Computed values

[r2SCAN+rVV10] hexagonal BN, external pressure of 1 GPa: (V − V_0)/V_0 = -2.326 %
[DFT-PBE] Zr₂CaBaO₆ (P4/mmm), external pressure of 12 GPa: (V − V_0)/V_0 = -6.612 %
[DFT-r2SCAN] Ga₆Na₃K (I4mm), external pressure of 1.5 GPa: (V − V_0)/V_0 = -4.402 %
[DFT-PBE] Nb₄HfN₅ (I4/mmm), external pressure of 12 GPa: (V − V_0)/V_0 = -3.760 %
[DFT (LDA)] Al₆CuNi (P6̄m2), external pressure of 3 GPa: (V − V_0)/V_0 = -2.755 %
[rev-vdW-DF2] CuSn₂CdO₄ (P4mm), external pressure of 2 GPa: (V − V_0)/V_0 = -5.496 %
[DFT-PBEsol] ScLaO₃ (P3m1), external pressure of 6 GPa: (V − V_0)/V_0 = -4.271 %
[r2SCAN+D3(BJ)] ReMoS₄ (R3m), external pressure of 3 GPa: (V − V_0)/V_0 = -5.908 %